Calculated properties

With r²SCAN, we obtain for a thin (100)-oriented layer of AlGaBaTe4 (film thickness ~8 Å, plane indexed on the ordered lattice, Se replacing the outermost Te atoms) an ionization potential of 5.77 eV.

Calculations on the neutral aluminum vacancy (site 2 of 2) in Al4Ti8C3N in P2/m, #10 (supercell size: 32 atoms, reference: pure elements) with r²SCAN yield a ΔEf of 3.21 eV.

With GGA-PBEsol, we obtain for MoCoSr2O6 in I4/m, #87 a magnetic moment of 0.30 μ_B/atom.

With r²SCAN, we obtain for the (10-10) surface of ZnRhF6 in R-3 (7.2 Å film) a computed band gap of 0.18 eV.

Calculations on a neutral Al-on-Mg antisite in Mg3Y3Zn2Al in P31m (27-atom cell) with MS0 yield a density of states within about 0.4 eV of the Fermi energy of 0.576 states/eV per atom.

Calculations on InAl4P2Sb3 in Imm2, #44 with DFT-LDA yield an electron effective mass of 0.13 m0.

Calculations on the (0 1 0) Zn3Mg2SSe4 surface in Cm, #8 (8.1-Å-thick slab) with HSE yield a computed smallest direct gap of 3.353 eV.

Calculations on CuGa5 in I4/mcm with r²SCAN yield a length of lattice vector a of 6.373 Å and a cell parameter along the c axis of 9.856 Å.